First-principles data

formula  symmetry  system  method  remark  result
Mo  Im-3m, #229  unsupported 1.12-nm-thick nanosheet with (110) faces, made, thickness: 5 atomic layers, adsorbate: F (ordered, top side only), coverage: 7.1 atoms/nm²  RPBE on rescaled r²SCAN geometries  this method missed its lab check on elements' work functions  work function Φ averaged over both faces 4.70 eV
Cu  Fm-3m, #225  unsupported 0.54-nm-thick nanosheet with (100) faces, made, 3-layer slab  PBEsol on rescaled r²SCAN geometries  this method missed its lab check on elements' work functions  work function 4.73 eV
Ru  P6_3/mmc, #194  freestanding 1.15-nm-diameter nanowire oriented along the [10-10] direction, 36 atoms per period  RPBE on rescaled r²SCAN geometries  this method missed its lab check on elements' work functions  work function 4.28 eV